monoclinic ZrO2 (P21/c), F on O's site next to Sr on Zr's site, charge 0, spin 1/2, on the O site with 3 Zr at a mean 2.09 Å, about C1 symmetry, nucleus: Zr with 7 O at 1.99 to 2.37 Å, 2.12 Å from the atom with the most spin | DD-PBE0 on HSE06 geometries (remark: this charge is never the stable one) | quadrupolar coupling constant of ⁹¹Zr -44.7 MHz | site spin magnetisation (Voronoi-cell integration) -0.013 electrons
HfZrO₄ (Pc, No. 7), F incorporated on the O sublattice complexed with N incorporated on the O sublattice (FO–NO), polar orthorhombic phase, Hf and Zr in alternate (001) planes, charge -1, spin 1/2, on the O site with 1 Hf and 2 Zr at a mean 2.11 Å and the O site with 2 Hf and 2 Zr at a mean 2.19 Å, about C1 symmetry, nucleus: Zr with 6 O at 2.11 to 2.41 Å and 1 F at 2.17 Å, with the most spin | HSE (remark: not checked against measurements) | quadrupolar coupling constant of ⁹¹Zr 22.8 MHz | nuclear quadrupole coupling asymmetry η 0.12